WVS2Te2 [P3m1], bromine-for-tellurium substitution (Br_Te) (next to 3 V), 1 of 8 replaced
functional: LDA
remark: doubtful: it includes the strain energy of another functional's geometry
energy of substitution: -1.2 eV

AlGa3P4 [P-42m], C substituting for P, under +2.4% of biaxial strain in the (001) plane, 1 in 16
functional: WC
remark: doubtful: it includes the strain energy of another functional's geometry
energy of substitution: 2.9 eV